Simulation summary

formula  space group  case  method  result
Hg4SnS3Te2  R3m  -  r2SCAN+rVV10  density ρ 8.752 g/cc; average nearest-neighbor distance ⟨dNN⟩ 2.821 Å; cell parameter a 4.091 Å; unit cell dimension c 49.96 Å; average Hg-site bond length (6 nearest neighbors) 2.894 Å
CaAl2Bi2  P63/mmc  on the lattice of CaIn2Bi2  PBEsol  single-crystal elastic constant C44 17.21 GPa; Hill-averaged Poisson ratio 0.190; vL (polycrystal) 3.105 km s⁻¹; polycrystalline transverse sound velocity 1.920 km s⁻¹; ΘD (elastic) 195.2 K